Calculated properties

| Crystal | System | Theory | Remark | Result |
|---|---|---|---|---|
| gaseous Zn(NHtBu)2 | name: bis(tert-butylamido)zinc | binary-encounter-Bethe (BEB) theory on G0W0 levels//ωB97X-D3(BJ) | this method missed its lab check | total electron-impact ionization cross section at the peak 31.3 Å² |
| gaseous W(CO)(NO) | name: carbonyl(nitrosyl)tungsten | binary-encounter-Bethe (BEB) theory on G0W0 levels//ωB97X-D3(BJ) | not checked against measurements | total electron-impact ionization cross section at the peak 13.6 Å²; electron kinetic energy at the ionisation cross-section peak (E$_{peak}$) 74 eV |
| gaseous SnMe3(NH2) | name: amidotrimethyltin | binary-encounter-Bethe (BEB) theory on Hartree-Fock orbitals with an ωB97M-V threshold | this method missed its lab check | total electron-impact ionization cross section at the peak 15.4 Å² |
| gaseous Hf(OMe) | name: methoxohafnium | binary-encounter-Bethe (BEB) theory on G0W0 levels//ωB97X-D3(BJ) | not checked against measurements | total electron-impact ionization cross section at the peak 11.8 Å²; electron kinetic energy at the ionisation cross-section peak (E$_{peak}$) 58 eV |
| gaseous Sc(NH2)(OiPr)2 | name: amidodiisopropoxoscandium | binary-encounter-Bethe (BEB) theory on G0W0 levels//ωB97X-D3(BJ) | not checked against measurements | total electron-impact ionization cross section at the peak 28.3 Å²; electron kinetic energy at the ionisation cross-section peak (E$_{peak}$) 76 eV |
| gaseous Mg(NH2)(OtBu) | name: amido(tert-butoxo)magnesium | binary-encounter-Bethe (BEB) theory on G0W0 levels//ωB97X-D3(BJ) | this method missed its lab check | total electron-impact ionization cross section at the peak 19.6 Å² |
| gaseous GeH2FCl | name: chlorofluorogermane | binary-encounter-Bethe (BEB) theory on G0W0 levels//ωB97X-D3(BJ) | this method missed its lab check | total electron-impact ionization cross section at the peak 8.04 Å² |
| gaseous ZrCl3(OSiMe3) | name: trichloro(trimethylsiloxo)zirconium | binary-encounter-Bethe (BEB) theory on G0W0 levels//ωB97X-D3(BJ) | not checked against measurements | total electron-impact ionization cross section at the peak 28.2 Å²; electron kinetic energy at the ionisation cross-section peak (E$_{peak}$) 72 eV |